ordered Sc₀.₂₅Al₀.₇₅N [Pm], +3% biaxial strain in the (100) plane, other dimensions held by HSE06 → calculated smallest direct gap 4.405 eV
WZn₃N₄ [I4̄2m], -1% biaxial strain in the (100) plane by TASK → calculated smallest direct gap 3.021 eV
1T-SnSe₂ [P3̄m1], +2.25% uniaxial strain along [1-100], other dimensions held by QSGW → calculated smallest direct gap 1.913 eV; vs experiment: unstrained SnSe2 (CdI2 type, P-3m1): smallest direct gap = 1.62 eV (single crystal, 300 K, forbidden direct transitions, optical absorption edge)
LiBiS2 [R-3m], +0.75% biaxial strain in the (0001) plane by HSE06 → calculated smallest direct gap 1.991 eV